DFT results

Q: What does r2SCAN+rVV10 give for a (0001) slab of Li4TeI2 [R-3m]?
A: The ionization energy is 6.2 eV.

Measurements on SnS2 (P-3m1) find an ionisation energy of 6.44 eV (single crystal, 300 K, slight surface contamination, possible band bending, XPS).
Q: What does r2SCAN+rVV10 give for the (0001) surface of 2H-SnS2 [P-3m1]?
A: The ionization energy is 7.1 eV.

Task: estimate the r2SCAN result for a (11-1) slab of β-tantalum oxynitride.
Answer: ionization energy 6.5 eV